First-principles data

At the r2SCAN level, the complex formed by phosphorus incorporated on the germanium sublattice and the oxygen interstitial in zinc-blende SiGe (an ordered alloy, charge +1, Cs symmetry, local vibrational mode: the 3rd highest of 7, mainly a stretch of Si-P) shows a wave number within the harmonic approximation of 461 cm^-1, a vibrational wavenumber in the harmonic approximation using a cell with 64 sites and a single k point of 457 cm^-1 and a harmonic frequency with one ²⁸Si atom 2.29 Å from the defect's P replaced by ³⁰Si of 456 cm^-1.
According to rev-vdW-DF2, the band of the C-H stretch of CH bonded to two C and Ir (mixed with the antisymmetric C-H stretch of CH2 bonded to two C; 5 modes per cell) at the reacting site after the step O-H* + Ir(EtCp)(cod) → O-Ir(cod)* + EtCpH (cod = 1,5-cyclooctadiene) on α-cristobalite SiO2(101) surface with 4.9 single silanol groups per nm² (cell covering 1.6 square nanometres) (remark: such values missed their lab check in r2SCAN+rVV10; the product may have lower forms) has an intensity-weighted band centre (harmonic) of 2976 cm^-1.
At the RPBE at r2SCAN's lattice level, the complex formed by boron incorporated on the beryllium sublattice and the hydrogen interstitial in wurtzite BeO (charge 0, Cs symmetry, local vibrational mode: the 2nd highest of 3, a bend or wag of H across its bond to B) shows a wave number within the harmonic approximation of 1798 cm^-1.
According to r2SCAN+rVV10, the band of the wag of CH2 bonded to C and two Ru (mixed with the twist of CH2 bonded to C and two Ru; the higher in wavenumber of 2 such; one mode per cell) at the reacting site after the step Et* → CH2=CH2* + H* (earlier: Et is adsorbed alone) on pristine Ru(0001) (cell covering 1.0 square nanometres) (remark: such values missed their lab check in r2SCAN+rVV10; the product may have lower forms) has a wave number (harmonic) of 1090 cm^-1 and a harmonic wavenumber after deuteration (H → D) of 831 cm^-1.